1. LaRbSe₂ in R-3m: hybrid DFT (HSE06) clamped-ion dielectric permittivity ε(∞) 4.67, index of refraction (n) 2.16, birefringence magnitude 0.247, sub-bandgap reflectance 0.135, electronic polarisability 17.7 Å³ per formula unit